crystal	space group	case	theory	remark	work function [eV]
Ir5Rh4	Immm	(001) surface, 5.7 Å film	PBEsol	-	5.34
monoclinic NbMoS3Se	Pm	ultrathin sheet, number of layers: 4	r²SCAN+D3(BJ)	doubtful	6.01
orthorhombic SrCuZn3 (100)	Cmcm	film thickness 9.0 Å	HSEsol	-	3.51
Cr3Rh4	I4/mmm	(100) surface, 5.3 Å film	r2SCAN	doubtful: the cells may differ in a second way, such as a distortion that only some of them made, so their differences needn't come from the stated change	4.72